Computed values

- TaBTe (#166): HSEsol theoretical band gap 0.0 eV